At the GGA-PBEsol level, LiScO2 (R-3m) (remark: without LO-TO splitting) shows a highest phonon wavenumber at q = 0 (without LO–TO splitting) of 811 cm⁻¹.
At the GGA-PBEsol level, MoSi2-type Cr$_2$Al (+1.5% strain along [001], no Poisson relaxation) shows a density of states within about 0.2 eV of the Fermi energy of 0.868 states/eV per atom, a mean magnitude of the group velocity on the Fermi surface of 2.717 10⁵ m/s, a strain energy of 2.495 meV per atom and a uniaxial stress (tension positive) of 4.352 GPa.
According to PET-OMAD-S (machine-learned potential), Mg4Ag4Bi3Sb (I4mm) has an E$_f$ of -0.16 eV atom⁻¹.
According to SevenNet-l3i5 (machine-learned potential), FePt3Ni8 (P2/m) has a mean atomic volume of 12.1 A^3/atom.
According to HISS, Fe$_3$Sn (P6$_3$/mmc) has a computed E$_g$ of 0.00 eV.
At the LDA level, ZrTiSnS$_6$ (R$\bar{3}$) (R$\bar{3}$ ordering, 100% unlike pairs) (remark: doubtful: it includes the strain energy of another functional's geometry) shows an E$_f$ of -1.30 eV atom⁻¹.
According to r²SCAN, Fe$_4$Cd$_3$Ge (P4/mmm) (remark: doubtful: it relaxed to a cell whose proportions differ from the given one's by over 8%) has a density of states within about 0.2 eV of the Fermi energy of 0.506 states/eV per atom, a spin polarisation in the vicinity of the Fermi level of -47.38 %, an elastic constant C$_{11}$ of 202.1 GPa, an elastic constant C$_{12}$ of 48.70 GPa, an elastic constant C$_{13}$ of 80.38 GPa and an elastic constant C$_{33}$ of 124.2 GPa.
According to r²SCAN, Ta$_3$PdSi$_3$ (C2/m) has a mean atomic volume of 15.2 A^3/atom.